Crystal; Symmetry; Case; Functional; Remark; Result
Ag; Fm-3m; free-standing 3.08 nm thick (100) film, 15 atomic layers, 300 K, current along [001]; PBEsol on rescaled r2SCAN geometries; not checked against measurements; "width-normalized ballistic conductance 33.0 G₀/nm; Sharvin conductance per unit area 0.841 ×10¹⁵ S/m²; specific ballistic conductance (G/A) divided by its bulk value 0.966; conductivity ratio σ/σ_bulk assuming equal, constant relaxation times 0.940"
BF₃ on clean Si₀.₅Ge₀.₅(100)-p(2×2) with buckled dimers; -; coverage 0.82 per nm², reacted: split into BF2 (on Ge) and F (on Si), 1 B-F bond opened; r2SCAN+rVV10; "this method missed its lab check; one random arrangement of the alloy; other products may be lower"; reaction energy for chemisorption from the gas, with reaction at the surface (negative = exothermic) -1.26 eV
a-InGaZnO₄ (low density, 5.53 g/cc); -; "Ga atom (neighbours O at 1.89, 1.90, 1.92, 1.95 and 1.95 Å; nearest metal Zn at 2.72 Å), pristine structure from quench run 7"; r2SCAN; "not checked against measurements; a learned potential made the glass"; Ga 1s binding energy shift in the initial-state approximation, relative to the Ga mean in the pristine film -0.10 eV
Re-doped Σ3 (111)[11̄0] symmetric tilt grain boundary in bcc Mo; -; one solute per 0.69 nm² of GB, occupying the most loosely packed Mo site; r2SCAN; this method missed its lab check; solute binding energy relative to a substitutional site in bulk Mo, negative if bound -0.14 eV
ZrO₂ in the tetragonal P42/nmc structure with Ga replacing 3.12% of the cations and F replacing 1.56% of the anions; -; zero pressure, one Zr₃₁GaO₆₃F SQS; r2SCAN+rVV10; not checked against measurements; average high-frequency dielectric constant ε∞ 5.03
gaseous Zn(C2H5)F; -; -; PBE0-D3(BJ); -; "zinc-carbon bond length (central atom to ligand atom) 1.913 Å; zinc-fluorine bond length (central atom to ligand atom) 1.744 Å; Knizia IAO charge on the central Zn atom 1.29 e; Bader atomic charge at the Zn centre 1.02 e"
silicon; -; Ag_Si-Hᵢ associate, charge -1, spin 1/2, about Cs symmetry, nucleus: Si with 3 Si at 2.31 to 2.32 Å and 1 Ag at 2.36 Å, 4.08 Å from the atom with the most spin; r2SCAN on HSE06 geometries; not fully relaxed; site spin magnetisation (Voronoi-cell integration) 0.007 electrons
a-SiO₂ (4.1 OH/nm²); -; "reaction [C2H3O2]* + Hf(MeCp)2Me2 → Me* + [C2H3O2]Hf(MeCp)2Me (Hf(MeCp)2Me2 = dimethylbis(methylcyclopentadienyl)hafnium) at a full inhibitor layer of acetic acid (bound by AcOH + OH* → C2H3O2* + H2O; 3.4 per nm²), less one molecule per cell,, 1.45 nm² supercell, gas pressure 10 Pa"; transition-state theory on optB88-vdW//r2SCAN+rVV10; "not checked against measurements; from a constrained structure, not a true saddle; one patch of a glass that a learned potential made; the slab has a lower form; with estimated vibrations"; log10 of the surface reaction rate constant relative to the adsorbed state, k in s⁻¹, T = 250 °C -0.2
rock salt AlN with Ga on 66.7% of the cation sites; -; stress-free, one quasi-random Ga32Al16N48 cell; PBEsol; -; a-axis length 4.166 Å
the gas-phase ion-pair formation e⁻ + Si(CH2tBu)(OMe)3 → Si(CH2tBu)(OMe)2⁺ + OCH3⁻ + e⁻; -; -; r2SCAN-D4//ωB97X-D3(BJ); not checked against measurements; 0 K thermochemical limit for the reaction 9.25 eV
amorphous Si₃N₄ with 4.3×10¹⁴ cm⁻² NH₂ and 4.3×10¹⁴ cm⁻² NH; -; "reaction N-[C6H12BO2]* + MoO2Cl2 → N-MoOCl2(O[C6H12BO2])* at a full inhibitor layer of pinacolborane (bound by HBpin + H* → BC6H12O2* + H2; 1.7 per nm²), less one molecule per cell,, simulation cell cross-section 1.16 nm²"; HSE06-D3(BJ)//r2SCAN+rVV10; "not checked against measurements; its edge-sharing tetrahedra may be unusually reactive; one patch of a glass that a learned potential made; the slab has a lower form"; "saddle-point energy relative to the isolated reactants 0.76 eV; activation barrier from the adsorbed state 2.46 eV; reaction energy from the separated reactants to the adsorbed products -1.27 eV"
pristine Ru(0001); -; "reaction Hf(OtBu)4 → C16H35HfO4* + H* (by C-H scission; Hf(OtBu)4 = tetrakis(tert-butoxo)hafnium) at a full inhibitor layer of (dimethylamino)trimethylsilane (bound by SiMe3(NMe2) → SiC5H14N* + ½ H2; 1.9 per nm²), simulation cell cross-section 1.57 nm²"; optB88-vdW//r2SCAN+rVV10; "not checked against measurements; the inhibitors move aside, over an unknown barrier"; reaction energy from the separated reactants to the adsorbed products -0.45 eV
ZrO₂:In (Pca2₁, 12.5% cation-site substitution, 3.12% of O sites vacant for charge balance); -; fully relaxed, one Zr₂₈In₄O₆₂ SQS, lowest unconstrained polarization switching pathway found for 32 f.u.; LDA; not checked against measurements; switching barrier Eb 29.3 meV per formula unit
NH₃ on the clean Ti-terminated TiN(111) surface; -; associative (non-dissociative) adsorption at 1.08 nm⁻²; r2SCAN+rVV10; "the slab's magnetism is unchecked; the slab's magnetism is probably much exaggerated"; "deformation energy of the substrate 0.06 eV; ΔE_def of the adsorbate 0.00 eV; interaction energy between the distorted adsorbate and distorted surface -1.26 eV; ΔEc,nl on adsorption (nonlocal dispersion term) -0.15 eV; ZPE change on adsorption 0.09 eV; highest harmonic wavenumber of the adsorbate 3516 1/cm"
bare C54-TiSi2(001); -; "surface Ti atom (bonded to 8 Si, and to C of the adsorbate; level with the adsorbate-free surface's top heavy atom) beside intact adsorbed C2H6, coverage 0.64 per nm²"; RPBE ΔSCF on r2SCAN+rVV10 geometries; "its lab check passed, but had no case like this; the thin slab distorts; the surface is metastable, as it has a lower form"; XPS chemical shift of Ti 2p3/2 from the substrate component 0.49 eV
Hf-substituted rutile TiO₂ (1 Hf_Ti per 8-f.u. cell); -; C2/m, stress-free; r2SCAN+rVV10; not checked against measurements; "fraction of O character at the top of the valence band 0.98; relative contribution of Ti orbitals to the CB edge 0.95"
amorphous In-Ga-Zn-O (In:Ga:Zn = 1:1:4); -; "Zn atom (neighbours O at 1.91, 1.98 and 2.06 Å; nearest metal Zn at 2.86 Å; 1.83 Å from the defect) with the most spin in its sphere at an O vacancy (charge +1; the missing O was bonded to 4 Zn; nearest metals Zn at 1.8 Å, Zn at 1.9 Å, Zn at 2.0 Å, Zn at 2.3 Å and Ga at 3.5 Å)"; HSE06 on r2SCAN geometries; "a learned potential made the glass; this form is never the stable one in HSE06"; "s-orbital spin population in the atom's PAW sphere 0.053 electrons; l = 1 projected spin population in the atom's PAW augmentation sphere 0.056 electrons; d contribution to the atomic spin moment inside the PAW sphere 0.002 electrons"
LaMgGa; P6̄2m, No. 189; cell and coordinates from the r²SCAN meta-GGA; r2SCAN with spin–orbit coupling + Boltzmann transport with a constant mean free path; not checked against measurements; "orbital contribution to the transverse MR ratio (3-axis avg., B·λ = 100 T·nm) 3.6 %; orbital contribution to the transverse MR ratio (3-axis avg., B·λ = 1000 T·nm) 120 %; longitudinal orbital MR (three-axis average, field × mean free path = 100 T nm) 1.1 %; longitudinal orbital MR (three-axis average, field × mean free path = 1000 T nm) 14 %"
extra N atom at an interstitial site in a stack of monoclinic HfO₂(001) between TaC(001) electrodes; -; 2.0 Å from the terminating plane of the electrode at interface 1, density per area 7.5×10¹³ cm⁻²; HSE06; "one site in one model; the defect moves or rebonds away from this site; another form of the defect shifts it differently; only its sign was checked against measurements"; electron barrier shift (positive for an increase in effective work function) 0.45 eV
amorphous oxide of In and Zn in the atomic ratio 5:1; -; "In atom (bonded to 5 O; to 6 O without the defect; 2.45 Å from the defect) at an O vacancy (charge +2; the missing O was bonded to 4 In and 1 Zn; nearest metals Zn at 2.2 Å, In at 2.5 Å, In at 2.6 Å, In at 2.7 Å and In at 2.8 Å)"; r2SCAN; "not checked against measurements; a learned potential made the glass; without the cell's charged background, about 0.2 eV higher per unit of positive charge; with the core hole its sign may differ"; "In 1s binding energy shift in the initial-state approximation, relative to the In mean in the pristine film 0.28 eV; initial-state ΔBE(In 1s) vs. the same atom without the defect 0.38 eV"
the reaction CH2C* → CHC* + H* on Co/Si-terminated CoSi(100); -; -; optB88-vdW//rev-vdW-DF2; the same calculation in rev-vdW-DF2 missed its lab check; energy barrier for the surface reaction from the adsorbed initial state 0.92 eV
a-HfO₂ (6.7 OH/nm²); -; "reaction [C4H7O2]* + HfCp(NMe2)3 → NMe2* + [C4H7O2]Hf(C5H5)(NMe2)2* (HfCp(NMe2)3 = (cyclopentadienyl)tris(dimethylamido)hafnium) at a full inhibitor layer of butanoic acid (bound by nPrCOOH + OH* → C4H7O2* + H2O; 5.0 per nm²), 1.19 nm² supercell, gas pressure 10 Pa"; transition-state theory on optB88-vdW//r2SCAN+rVV10; "not checked against measurements; from a constrained structure, not a true saddle; one patch of a glass that a learned potential made; the final products' energy is unknown; with estimated vibrations"; "common logarithm of the net per-site reaction rate in s⁻¹ at 150 °C, competition from other reactions ignored -45.4; common logarithm of the net per-site reaction rate in s⁻¹ at 250 °C, competition from other reactions ignored -38.1; common logarithm of the net per-site reaction rate in s⁻¹ at 350 °C, competition from other reactions ignored -33.1"
a C dangling bond (backed by three Si) near the interface of SiO2 on the polar faces of 4H-SiC (model 2); -; 0.9 Å into the 4H-SiC from interface 2, the C face, (000-1), of 4H-SiC against SiO2, Fermi level at the VBM of 4H-SiC, against H2 molecules; HISS; "one site in one model; not checked against measurements"; "defect formation energy from the H-passivated site, charge state +1 2.49 eV; defect formation energy from the H-passivated site, charge state 0 2.28 eV; defect formation energy from the H-passivated site, charge state -1 4.48 eV"
dissociation of adsorbed WO₂Cl₂ into WO₂Cl* and Cl* on Si-terminated t-WSi₂(112) (tetragonal); -; -; optB88-vdW//rev-vdW-DF2; this method puts whole depositions too far uphill; reaction energy with each species adsorbed separately -0.77 eV
the aqueous cleavage of the Si-O bond of Si(OH)3-OH by H2F3⁻; -; 3 further explicit waters, etchant at 1 mol/L, associative path; LC-ωPBE-D3(BJ)/SMD//B3LYP-D4; this method missed its lab check; "Gibbs free energy barrier at 25 °C (largest rise from the reactants or any preceding minimum) 54.7 kJ mol⁻¹; common logarithm of the transition-state theory (TST) rate per bond per second in 1 molar etchant at 25 °C 3.2"
silicon carbide; P6₃mc, No. 186; C PKA, 4H polytype, PKA on one of the inequivalent sites with 4 Si nearest neighbors, 192-atom supercell at 0 K, recoil along [0.59 -1 0.41 -0.04], 34° from the direction to a bonded neighbor, impact parameter 0.4 Å with the C atom 3.0 Å ahead, single trajectory at a PKA energy of 29.7 eV; r2SCAN molecular dynamics; -; recoil atom kinetic energy after 272.57 fs 0.25 eV
CCCCC* dissociation into CCCC* and C* on the Si-terminated IrSi(011) surface (lattice parameters b < a < c); -; -; harmonic transition-state theory on rev-vdW-DF2; this method missed its lab check on barriers; "200 °C forward rate constant, log10(k/s⁻¹) -1.6; 300 °C forward rate constant, log10(k/s⁻¹) 1.1; 400 °C forward rate constant, log10(k/s⁻¹) 2.9; log10 kb (s⁻¹ per site, unit coverages) at 300 °C 8.5"
scandium trialuminide; Pm3̄m, No. 221; point defect Zr_Al; PBEsol; not checked against measurements; "formation energy above that of the most favorable Zr site, at the Al-rich extreme where the formation energy of a native defect falls to zero 3.76 eV; formation energy above that of the most favorable Zr site, at the Sc-rich extreme where the formation energy of a native defect falls to zero 0.38 eV; ΔEf relative to the most stable Zr site (midpoint chemical potentials) 2.07 eV"
single In_Si defect in the first atomic layer of Ni/Si-terminated NiSi(111); -; b < a < c setting; BEEF-vdW on rescaled rev-vdW-DF2 geometries; the same calculation in rev-vdW-DF2 missed its lab check on pure metals; "In-on-Si defect formation energy E_f (chemical potentials: gas-phase InH₃ − 3/2 H₂ for In, elemental solid for Si) -2.06 eV; ΔE_seg (this site minus the equivalent site at 4.9 Å depth) -1.35 eV"
ThCr2Si2-type ScCo₂Si₂; -; orientation-averaged, single crystal, diffuse surface scattering (p = 0); PBEsol + a Boltzmann size-effect model; "not checked against measurements; its bulk resistivity comes from a calculation that missed its lab check"; "thin-film resistivity at 295 K and 5 nm thickness 33.5 μΩ-cm; thin-film resistivity at 295 K and 10 nm thickness 26.1 μΩ-cm; thin-film resistivity at 295 K and 20 nm thickness 22.1 μΩ-cm; thin-film resistivity at 295 K and 50 nm thickness 19.8 μΩ-cm"
monoclinic (P21/c) Hf0.5Zr0.5O2 with Ba on 6.25% of the cation sites and Ta on 12.5% of the cation sites; -; stress-free, one quasi-random Hf13Zr13Ta4Ba2O64 cell; r2SCAN; "not checked against measurements; the monoclinic phase is strongly distorted"; "smallest pseudocubic lattice constant 5.162 Å; intermediate axis length of the pseudocubic unit cell 5.209 Å; longest edge of the pseudocubic cell 5.442 Å"
intermediate of the gas-phase ligand exchange CoCp(CO)2 + AlH3 → CoH(CO)2 + AlH2Cp; -; on the singlet surface, new bonds made with the old ones still present; PW6B95-D3(BJ)//ωB97X-D3(BJ); not checked against measurements; relative enthalpy at 298 K (vs. separated reactants) -4.3 kJ mol⁻¹